Computed values

A-La2O3, nearest-neighbor N_O–Si_La pair, charge -1, spin 1/2, on the O site with 4 La at a mean 2.39 Å, about C1 symmetry, nucleus: La with 7 O at 2.41 to 2.94 Å, with the most spin | PBEsol on HSE06 geometries (remark: this charge is never the stable one; the cell is far too small for this state) | net spin on the atom (in its Voronoi cell): 0.122 electrons
monoclinic ZrO2 in P21/c, Nb on Zr's site next to Y on Zr's site, charge -1, spin 1/2, about C1 symmetry, nucleus: Zr with 7 O at 2.05 to 2.28 Å, 3.42 Å from the atom with the most spin | HSE06 (remark: not checked against measurements) | quadrupole coupling eQVzz/h of ⁹¹Zr: -23.4 MHz | field-gradient asymmetry η: 0.08
alpha-GaN, nearest-neighbor Cd_Ga–F_N pair, charge 0, spin 1/2, about C1 symmetry, nucleus: N with 4 Ga at 1.93 to 1.95 Å, 1.94 Å from the atom with the most spin, the higher in isotropic coupling's size of 2 such | HSE06 (remark: this charge is never the stable one) | principal ¹⁴N hyperfine value (smallest in size): 31.2 MHz | principal ¹⁴N hyperfine value (middle in size): 31.5 MHz | principal ¹⁴N hyperfine value (largest in size): 41.6 MHz | core-polarization part of the isotropic ¹⁴N hyperfine coupling: -2.82 MHz
elementary step HCOOH* + Cl* ⟶ HCOO* + HCl* on Cl-precovered Rh(211) at 5.6 Cl per nm², periodic surface cell of 1.07 square nanometres | optB88-vdW//rev-vdW-DF2 (remark: not checked against measurements) | reaction energy (each species adsorbed separately): 0.36 eV
HN(CH3)2 adsorbed on Ni/Si-terminated NiSi(010) (axes b < a < c) | optB88-vdW//rev-vdW-DF2 (remark: the same calculation in rev-vdW-DF2 missed its lab check on binding energies) | harmonic free energy of adsorption at 10 Pa (200 °C): -0.12 eV | harmonic free energy of adsorption at 10 Pa (300 °C): 0.14 eV | harmonic free energy of adsorption at 10 Pa (400 °C): 0.40 eV
bixbyite In2O3, nearest-neighbor N_O–Ti_In pair, charge +3, spin 1/2, on the In site with 6 O at a mean 2.19 Å, about C1 symmetry, nucleus: In with 5 O at 2.12 to 2.17 Å and 1 N at 2.52 Å, 2.52 Å from the atom with the most spin | r2SCAN on HSE06 geometries (remark: the isotropic part lacks core polarization) | isotropic ¹¹⁵In hyperfine coupling a: -30.9 MHz | axial ¹¹⁵In hyperfine coupling b (A∥ = a + 2b): 6.90 MHz
HfN in Fm-3m, #225 | PBEsol on rescaled r2SCAN geometries (remark: not checked against measurements) | bulk ballistic conductance per area at 300 K (along [011]): 1.17 ×10¹⁵ S/m²
In-Ga-O in the amorphous phase (In:Ga at. ratio 1:2), O atom (bonded to 1 In and 2 Ga; 2.91 Å from the defect) at an O vacancy (charge 0; the missing O was bonded to 3 Ga; nearest metals Ga at 1.6 Å, Ga at 1.7 Å, Ga at 2.3 Å, Ga at 2.9 Å and Ga at 3.1 Å) | r²SCAN (remark: such values missed their lab check; a learned potential made the glass) | quadrupole coupling C_Q of ¹⁷O: 5.90 MHz | field-gradient asymmetry η: 0.83
B on Ni's site in amorphous Ni60Nb40, mean over sites | RPBE on r2SCAN geometries (remark: not checked against measurements; a learned potential made the glass; only 2 sites gave a value) | substitution energy (against bulk B and bulk Ni): -0.11 eV
H2O2(ads) → 2 OH(ads) on Mo(110) with 8.9 preadsorbed Cl atoms per nm², periodic surface cell of 1.12 square nanometres | rev-vdW-DF2 (remark: the barrier may be too high, as the path starts above the reactants' lowest state; the layer rearranges into a higher form than its reference, and a lower one may exist; the saddle is mainly another motion than the bond's breaking) | O-O distance in the transition state (breaking bond): 1.46 Å | magnitude of the transition state's imaginary frequency (rigid slab): 9 cm-1 | net Bader charge on the adsorbate in the transition state: -0.08 e | zero-point correction to the forward barrier: 0.00 eV
diamond cubic Si, I_Si, q = +2, S = 1/2, n_def = 1 × 10²⁰ cm⁻³, no scattering by free electrons or holes | r2SCAN + T-matrix and Boltzmann transport (remark: this method missed its lab check on dopants that give free carriers; leaves out scattering by the defect's spin or reorientation) | lattice thermal conductivity at 300 K (free paths limited by boundaries to 20 nm): 12.5 W/(m K) | lattice thermal conductivity at 300 K (free paths limited by boundaries to 100 nm): 21.7 W/(m K) | lattice thermal conductivity at 300 K (free paths limited by boundaries to 1000 nm): 29.9 W/(m K)
ordered Hf0.5Zr0.5O2 in P2_1, #4, N_i, atomically ordered alloy | DD-RSH-CAM (remark: a lower state may be missing; this method missed its lab check on levels) | relaxation energy (hole capture at charge -1): 1.81 eV | emission peak if radiative (hole capture at charge -1): 1.64 eV